Calculated properties

Calculations on tetragonal Sr₂ZrSnO₆ [P4/mbm] with DFT (PBE) yield an effective mass of electrons of 0.38 m0.